DFT results

compound & symmetry & method & result \\
\hline
triclinic Na$_8$GaAl$_4$HSi$_6$BO$_{26}$F & P1 & DFT-r2SCAN & D$_{calc}$ 2.53 g/cm3; energy above the convex hull of competing phases 26 meV/atom; cohesive energy 5.55 eV atom⁻¹ \\
monoclinic ordered CuGaTe$_{0.0625}$SeS$_{0.9375}$ & P2 & r2SCANh & D$_{calc}$ 5.10 g/cm3; energy above the convex hull of competing phases 9 meV/atom \\
tetragonal CsRh$_{10}$Al$_8$Te$_2$ & I4/mmm & DFT-r2SCAN & D$_{calc}$ 7.69 g/cm3; energy above the convex hull of competing phases 4 meV/atom; cohesive energy 5.24 eV atom⁻¹; DOS at the Fermi level 0.31 per eV per atom \\
monoclinic ordered Rb$_{0.5}$Na$_{0.5}$AlSe$_2$ & C2 & r2SCAN+rVV10 & D$_{calc}$ 3.40 g/cm3; energy above the convex hull of competing phases 60 meV/atom; cohesive energy 3.76 eV atom⁻¹ \\
monoclinic BiNbO$_5$ & P2$_1$/c & DFT-r2SCAN & D$_{calc}$ 7.11 g/cm3; energy above the convex hull of competing phases 172 meV/atom; cohesive energy 5.08 eV atom⁻¹ \\
cubic Sc$_4$Os$_7$Ge$_6$ & Im$\bar{3}$m & DFT-r2SCAN & D$_{calc}$ 12.03 g/cm3; energy above the convex hull of competing phases 29 meV/atom; cohesive energy 6.14 eV atom⁻¹; DOS at the Fermi level 0.87 per eV per atom \\
orthorhombic Ta$_{18}$W$_{12}$TlIn$_5$ & Pmm2 & DFT-r2SCAN & D$_{calc}$ 15.40 g/cm3; energy above the convex hull of competing phases 28 meV/atom; cohesive energy 7.07 eV atom⁻¹; DOS at the Fermi level 0.77 per eV per atom \\
L12 FePd$_3$ & - & DFT-r2SCAN & D$_{calc}$ 10.83 g/cm3; energy above the convex hull of competing phases 2 meV/atom; cohesive energy 4.40 eV atom⁻¹; DOS at the Fermi level 0.46 per eV per atom \\